With r2SCAN+rVV10, we obtain for Tl3AsS3 [R3m] a bulk modulus B0 of 26 GPa.